Calculated properties

formula & space group & case & method & remark & result \\
\hline
gas-phase reaction Ru(C2H5)Cp(CO)2 + Si(OH)(NH2)3 → Ru(OSi(NH2)3)Cp(CO)2 + C2H6 & - & second reactant: a molecular model of a silanol on nitride; surface modeled: silicon nitride & transition-state theory with Eckart tunneling on ωB97M-V//ωB97X-D3(BJ) & not checked against measurements; another of the model's groups binds in the highest saddle, which may lie too low & log10(k$_{∞}$/k$_{coll}$) at 100 °C -28.8; log10(k$_{∞}$/k$_{coll}$) at 200 °C -24.6; log10(k$_{∞}$/k$_{coll}$) at 300 °C -21.7; log10(k$_{∞}$/k$_{coll}$) at 400 °C -19.7 \\
Ta & P4$_{2}$/mnm, No. 136 & interstitial Zn (Zn$_{\mathrm{i}}$) diffusion & optB86b-vdW on r2SCAN geometries & not checked against measurements; activation energies built on it missed their lab check & migration barrier E$_{m}$ (∥ [001]) 0.87 eV; activation energy for migration in three dimensions 0.99 eV \\
gaseous SiMe2(NHtBu) & - & name: (tert-butylamido)dimethylsilicon & binary-encounter-Bethe (BEB) theory on G0W0 levels//ωB97X-D3(BJ) & not checked against measurements & electron-impact ionization rate constant (Maxwellian EEDF, T$_{e}$ = 2 eV) 1e-15 m³/s; electron-impact ionization rate constant (Maxwellian EEDF, T$_{e}$ = 3 eV) 6.3e-15 m³/s; electron-impact ionization rate constant (Maxwellian EEDF, T$_{e}$ = 5 eV) 3.6e-14 m³/s; electron-impact ionization rate constant (Maxwellian EEDF, T$_{e}$ = 10 eV) 1.8e-13 m³/s \\
cyclo-C(CH$_{2}$)CHCHCHCH–Ir adsorbed on Ir(211) with 3.7 O per nm² preadsorbed & - & slab area 1.09 × 10⁻¹⁴ cm² per cell & RPBE//rev-vdW-DF2 & the same calculation in rev-vdW-DF2 missed its lab check on clean surfaces & formation energy (reference species: Ir(s), CH$_{4}$(g), H$_{2}$(g)) 6.80 eV \\
reaction 1/2 Co2(CO)8(g) + 2 O2(g) → Co(s) + 4 CO2(g) & - & - & rev-vdW-DF2 & this method missed its lab check, putting depositions too far uphill & ΔE$_{elec}$ of reaction -9.55 eV; Gibbs free energy change at 200 °C for gaseous reactants and products each at 1 bar -10.16 eV; Gibbs free energy change at 300 °C for gaseous reactants and products each at 1 bar -10.30 eV; Gibbs free energy change at 400 °C for gaseous reactants and products each at 1 bar -10.44 eV \\
polar orthorhombic (Pca21) HfO2 with Sc on 9.38% of the cation sites and V on 9.38% of the cation sites & - & stress-free, one quasi-random Hf26Sc3V3O64 cell, single domain, axis 1 the long one and 3 along the polarization as counted from fluorite & HSE06 & not checked against measurements & second-order elastic constant C44 79 GPa; second-order elastic constant C55 44 GPa; second-order elastic constant C66 62 GPa \\
dissociation of adsorbed SiF₂I₂ into adsorbed SiFI₂ and F on the Co/Si-terminated CoSi₂(110) surface & - & - & optB88-vdW//rev-vdW-DF2 & the same calculation in rev-vdW-DF2 missed its lab check; the path may rise further; only an estimate, as no saddle converged & activation barrier relative to the adsorbed reactant 0.08 eV; transition-state level on the energy profile, with the gas-phase reactant as zero -0.82 eV \\
rutile TiO$_{2}$ & - & substitutional Ir impurity at the Ti site, charge +3, spin 1, about D2h symmetry, nucleus: O with 1 Ir at 1.89 Å and 2 Ti at 2.10 Å, 1.89 Å from the atom with the most spin, mean of 2 alike & PBEsol on HSE06 geometries & the ground state is unsure & isotropic ¹⁷O HFCC 0.95 MHz; axial component of the ¹⁷O hyperfine tensor, (A∥ − A$_{iso}$)/2 5.05 MHz; quadrupolar coupling constant χ of oxygen-17 2.98 MHz; spin density integrated over the atom's Voronoi cell 0.014 electrons \\
AlAs & F-43m, No. 216 & fully relaxed (110)[1-10] shear deformation & r2SCAN & - & energy increase ΔE relative to the unsheared crystal at 21% shear strain 90.5 meV/atom; energy increase ΔE relative to the unsheared crystal at 24.5% shear strain 120.9 meV/atom; energy increase ΔE relative to the unsheared crystal at 28% shear strain 154.9 meV/atom; energy increase ΔE relative to the unsheared crystal at 31.5% shear strain 192.5 meV/atom; energy increase ΔE relative to the unsheared crystal at 35% shear strain 233.5 meV/atom; energy increase ΔE relative to the unsheared crystal at 38.5% shear strain 277.0 meV/atom \\
zinc-blende GaP & F-43m & Mg on Ga's site next to a vacancy of Ga, in its lowest form at each charge & DD-r2SCAN & not checked against measurements & relaxation volume (charge state -2, electron reservoir at the VBM) -12.7 Å^3; V$_{rel}$ (q = -2, E$_{F}$ = CBM) -7.0 Å^3; lowest (most negative or least positive) strain derivative of the formation energy among defect orientations, (001) biaxial tension, charge state -2, Fermi level at the valence band maximum 15 meV/%; upper bound over defect orientations of the formation energy change per unit tensile biaxial strain in the (001) plane, charge -2, Fermi level at VBM 217 meV/%; dE_f/dε for uniaxial stress ∥ [110] (ε > 0 in tension, q = -2, E$_{F}$ = E$_{VBM}$, min. over orientations) -16 meV/%; max ∂E$_{form}$/∂ε for [110] uniaxial stress, tension positive, maximum taken over orientations, charge state q = -2, ε$_{F}$ = VBM 229 meV/% \\
hydroxyl-terminated monoclinic HfO$_{2}$(-111) with 2.3 terminal and 2.3 bridged OH per nm² & - & band of the O-H stretch of weakly hydrogen-bonded OH bonded to two Hf (one mode per cell) at the reacting site after the step O-H* + SiH3(NSi2H6) → O-SiH3* + disilazane, computational cell 1.3 nm² in area & PBEsol & not checked against measurements; the product may have lower forms & out-of-plane IR intensity per cell 14 km/mol \\
Ge-I & - & substitutional Hg dopant, at the measured lattice, charge -1, spin 1/2, about Cs symmetry, nucleus: Ge with 4 Ge at 2.43 to 2.46 Å, 6.26 Å from the atom with the most spin & DD-PBE0 on HSE06 geometries & probably depends on the cell's size; sensitive to the k-mesh; the isotropic part lacks core polarization & ⁷³Ge isotropic HF parameter a -2.40 MHz; b(⁷³Ge) (hyperfine tensor with A∥ = a + 2b) -0.98 MHz \\
a shorted capacitor of wurtzite Al0.67Sc0.33N (0001) between Al(111) electrodes & - & 8 cation planes thick, ordered alloy with zigzag chains of the rarer cation, fcc Al strained to fit the film, abrupt single-domain model, polarized from bottom to top, with one N vacancy in the layer of cation plane 3 from the bottom, one per 55 Å², neutral cell, planes counted from the interface that the polarization points away from & r2SCAN+rVV10 & not checked against measurements; an electrode reconstructed & g(E$_{F}$) for cation layer 1 0.050 per eV per cation; g(E$_{F}$) for cation layer 2 0.0083 per eV per cation; g(E$_{F}$) for cation layer 3 0.0021 per eV per cation; g(E$_{F}$) for cation layer 4 0.00037 per eV per cation; g(E$_{F}$) for cation layer 5 0.00023 per eV per cation; g(E$_{F}$) for cation layer 6 0.00081 per eV per cation \\
amorphous In-Ga-Zn oxide (In:Ga:Zn = 3:2:1) & - & O atom (bonded to 3 In and 1 Zn at 1.92 to 2.44 Å), defect-free, quenched sample 4 & LAK on r2SCAN geometries & such values missed their lab check; a learned potential made the glass & C_Q (e²qQ/h) of ¹⁷O -2.47 MHz \\
clean β-Si$_{3}$N$_{4}$(0001) surface & - & Cl atom (bonded to Si, and to Si of the surface; Cl-Si 2.48 Å, Cl-surface Si 2.08 Å) of intact adsorbed Si2Cl6, at a coverage of 0.67/nm² & r2SCAN ΔSCF on r2SCAN+rVV10 geometries & its lab check passed, but had no case like this; the surface is metastable, as it has a lower form; partly dissociated, with a bond stretched by over 18%; at best metastable, as a reacted form is lower & Cl 2p3/2 core ionization energy (relative to the vacuum level of the surface with no adsorbate, calibrated using one experimental peak) 205.49 eV \\
Si & P6$_{3}$/mmc, No. 194 & hexagonal-diamond structure, in tension along [10-10], other stresses relaxed & r2SCAN & - & volumetric strain at a tensile strain of 15% 9.9 %; volumetric strain at a tensile strain of 17.5% 11.3 %; volumetric strain at a tensile strain of 20% 12.3 %; volumetric strain at a tensile strain of 22.5% 12.6 %; volumetric strain at a tensile strain of 25% 13.1 %; volumetric strain at a tensile strain of 27.5% 13.1 % \\